DFT results

Within DFT-LDA, polar o-Hf₀.₅Zr₀.₅O₂ with 3.12% of the cations replaced by Ba and 1.56% of the O sites left vacant as compensation ((111) film, in-plane biaxial strain -3%, a single quasi-random Zr₁₆Hf₁₅BaO₆₃ configuration) (remark: not checked against measurements) is found to have a mean static relative permittivity at constant strain of 22.4, a clamped out-of-plane dielectric constant of the film (static) of 23.8, an orientationally averaged ε_∞ of 5.35, a κ along the long axis a (static, fixed strain) of 19.1, a static dielectric constant along b at fixed strain of 22.4 and an ε_cc(0) at fixed strain, c being the polar axis of 25.7. initially bare Si(100), with buckled dimers (p(2×2)), after adsorbing 3.4 F per nm² (1.18 nm² cell) was studied in r²SCAN+rVV10, where its mean net atomic charge (Bader) of added F with 1 Si neighbors equals -0.88 e and its mean F-Si bond length for added F bonded to 1 Si equals 1.606 Å. (benzene)(1,3-cyclohexadiene)ruthenium adsorbed on bare monoclinic WO3(001) (molecular adsorption, coverage 0.92 nm⁻²) was studied in r²SCAN+rVV10 (remark: not checked against measurements; the gap nearly closes, so it's sensitive to the cell and method), where its adsorption energy, negative when adsorption is favourable equals -1.28 eV. Within r²SCAN+rVV10, wurtzite-structure GaN with 18.8% cation-site occupancy by hafnium and 6.25% charge-compensating metal-site vacancies (zero pressure, one Ga₃₆Hf₉N₄₈ SQS, single-domain state) (remark: not checked against measurements) is found to have an e31 piezoelectric coefficient of -0.42 C/m2, an e15 piezoelectric coefficient of -0.28 C/m2 and an e31,f of -0.99 C/m2. The reaction O-H* + HfCp2Me2 → O-Hf(C5H5)Me2* + CpH (HfCp2Me2 = bis(cyclopentadienyl)dimethylhafnium) at a full inhibitor layer of (dimethylamino)trimethylsilane (bound by SiMe3(NMe2) + H* → SiC3H9* + C2H7N; 2.5 per nm²) on amorphous HfO₂ with 6.7 OH per 100 Å² of surface (1.19 nm² supercell) was studied in rev-vdW-DF2//r²SCAN+rVV10 (remark: not checked against measurements; from a constrained structure, not a true saddle; one patch of a glass that a learned potential made), where its apparent barrier (transition state vs. separated reactants) equals 1.77 eV, its ΔE‡ (from the adsorbed state) equals 2.43 eV and its change in transition-state energy on inhibition, inhibited minus uninhibited, most favourable site on each surface equals 1.54 eV. Within r2SCAN meta-GGA, an excess nitrogen atom in a-TaN (in one cell, at the most stable site, with nearby atoms Ta 2.14, Ta 2.18, Ta 2.18, Ta 2.21, Ta 2.22, Ta 2.39 Å away, without zero-point energy) (remark: not checked against measurements; a learned potential made the glass) is found to have a dissolution energy per atom from gaseous N₂ at the most stable site of -1.76 eV. Within harmonic transition-state theory on optB88-vdW//rev-vdW-DF2, the reaction of adsorbed SiH₄ with adsorbed Cl to form adsorbed SiH₃ and HCl on silicon-terminated RhSi(011) (MnP-type structure with b < a < c) (remark: the same calculation in rev-vdW-DF2 missed its lab check on barriers) is found to have a base-10 logarithm of the per-site forward rate constant in s⁻¹ at 200 °C and unit coverages of -1.9, a base-10 logarithm of the per-site forward rate constant in s⁻¹ at 300 °C and unit coverages of 0.8, a base-10 logarithm of the per-site forward rate constant in s⁻¹ at 400 °C and unit coverages of 2.8 and a log10 of the reverse rate coefficient in s⁻¹ per surface site at 300 °C, for unit coverages of the reacting species of 3.8. The reaction MoCl5 → MoCl4* + Cl* on clean (0001) facet of Co (0.84 nm² supercell) was studied in RPBE//r²SCAN+rVV10 (remark: not checked against measurements; its electronic state is in doubt), where its adsorbed-product state energy with respect to the isolated reactants (with annealing of the surface) equals -2.40 eV.